Calculated properties

We ran r²SCAN + spin-orbit coupling on free carriers (electrons) in tetragonal CdIn₂GeAs₄ (I-42m) (remark: The undoped crystal's own electrons and holes change the coefficient by 10 μV/K or more up to 10¹⁸ per cm³ at 600 K and up to 10¹⁸ at 900 K, and the second set's often at heavier doping and lower temperature too. Those values hang on the gap, and on giving electrons and holes the same relaxation time. r2SCAN usually makes a gap too narrow. HSE06 gives these bands a gap of 0.44 eV) and found that its maximum PF/τ at 600 K with a Seebeck coefficient of at least 100 μV/K in magnitude is 1.4 ×10¹⁰ W/(m K² s) and its maximum PF/τ at 900 K with a Seebeck coefficient of at least 100 μV/K in magnitude is 2.7 ×10¹⁰ W/(m K² s).
We ran r²SCAN on monoclinic K₂ZrF₆ (potassium zirconium fluoride) (C2/c) (300 K) and found that its phononic part of the thermal conductivity for heat flow along the crystallographic a axis is 1.4 W/m-K, its κL along b is 0.92 W/m-K and its phonon thermal conductivity parallel to c is 1.5 W/m-K.